First-principles data

non-crystalline InGaZnO4, O atom (bonded to 3 In and 1 Zn; 2.77 Å from the defect) at an O vacancy holding two H (charge +2; as one H on metal and a hydroxyl; the missing O was bonded to 3 In and 1 Zn; nearest metals In at 1.8 Å, Zn at 2.0 Å, In at 2.4 Å, In at 2.6 Å and Ga at 3.5 Å); DFT-r2SCAN (remark: not checked against measurements; a learned potential made the glass; includes a lasting rearrangement of the glass; without the cell's charged background, about 0.2 eV higher per unit of positive charge; with the core hole its sign may differ); initial-state oxygen 1s core-electron binding energy minus its mean value in the film without defects: 0.55 eV; ΔEB(O 1s, initial state) with respect to the same site in the defect-free cell: 0.43 eV
amorphous In-Ga-Zn-O (In:Ga:Zn = 5:1:6), O atom (bonded to 2 In and 2 Zn; 2.27 Å from the defect) at interstitial H (charge +1; as a hydroxyl; nearest metals Zn at 2.3 Å, Zn at 2.5 Å, In at 2.5 Å, In at 2.7 Å and In at 2.9 Å); DFT-r2SCAN (remark: not checked against measurements; a learned potential made the glass; without the cell's charged background, about 0.2 eV higher per unit of positive charge; with the core hole its sign may differ); initial-state oxygen 1s core-electron binding energy minus its mean value in the film without defects: 0.18 eV; ΔEB(O 1s, initial state) with respect to the same site in the defect-free cell: 0.11 eV